| Crystal | Symmetry | System | Method | Result |
|---|---|---|---|---|
| SbP5 | Cm | (001) in-plane biaxial strain of -4.5% | rev-vdW-DF2 | volume per atom 18.9 A^3/atom |
| bismuthinite (Bi2S3) | - | - | r2SCAN+D3(BJ) | longest center-to-vertex distance in the S coordination polyhedron 3.037 Å |
| Zn2Hg4PbCdTe8 | Cm | - | r²SCAN | ρ 6.978 g/cc; average distance from each atom to its closest neighbor 2.777 Å; unit-cell parameter a 30.98 Å; unit-cell edge length b 4.556 Å; lattice constant c 7.744 Å; β (conventional cell) 98.17 deg |
| Sn4LiKCl10 | I422 | - | r²SCAN | unit-cell parameter a 7.872 Å; lattice constant c 13.91 Å; ρ 3.372 g/cc; average distance from each atom to its closest neighbor 2.706 Å; shortest Cl nearest-neighbour distance 2.594 Å; longest center-to-vertex distance in the Cl coordination polyhedron 3.795 Å |